Crystal & Space group & Case & Functional & E$_{strain}$ [meV/atom] & Average in-plane stress (σ$_{xx}$ + σ$_{yy}$)/2 (tensile > 0) [GPa] \\
\hline
Pt$_2$Ru$_3$ & I4/mmm, tetragonal & +1.6% biaxial strain in the (001) plane & SevenNet-l3i5 (machine-learned potential) & 5.872 & 3.805 \\